crystal; case; functional; remark; Gibbs energy barrier at 25 °C (largest rise from the reactants or any minimum reached first) [kJ/mol]; log10 of the Eyring rate per bond in s⁻¹ (25 °C, 1 mol/L of etchant)
aqueous-phase Si–N bond scission via acidic hydrolysis with H3O⁺ at the SiF2-NH site of a SiF2NH(SiH2NH) ring cluster representing silicon nitride; 1 M etchant, +3 explicit H2O, direct reaction, no adduct formed; PBE0-D3(BJ)/SMD//B3LYP-D4; "this method missed its lab check; rough, as its top isn't a saddle; ωB97M-V's Si-N barriers are far below those from measured etch rates"; 40.3; 5.7